Simulation summary

Mg3Ir2ZnSi2 (P3m1), Cu substituting for Mg (next to 4 Ir, 4 Mg and 3 Si), 1 in 12 by rVV10 → density of states within about 0.4 eV of the Fermi level 0.305 states/eV per atom
rhombohedral Ru$_3$Rh$_3$Co$_2$ (R$\bar{3}$m, no. 166) by GGA-PBEsol → lattice constant a 2.639 Å, lattice constant c 50.96 Å, density 11.83 g/cm³, mean distance to the nearest neighbour 2.577 Å, shortest distance between two atoms 2.555 Å
K3Cl2I (P-3m1) by MACE-MPA-0+D3(BJ) (machine-learned potential) → bulk modulus 17 GPa
monoclinic Zr$_2$TiS$_6$ (C2/m, no. 12) by vdW-DF-cx → hole mass (harmonic mean over directions) 0.600 m_e